{"compound": "Sb at the coincidence interface of Cu(111) with N-terminated TiN(111)", "system": "most stable site, one solute atom per 0.66 nm², matched at 4:3 surface cells, rotated by 30°, TiN strained by -2.4% and -2.4%", "method": "r2SCAN meta-GGA", "remark": "an idealized interface, with no sites tried inside the TiN", "r_min(Sb–Cu) measured from the solute [Å]": 2.53, "atoms-in-molecules (AIM) charge of the Sb solute atom [e]": 0.11, "Voronoi volume of the Sb solute [Å³]": 12.6}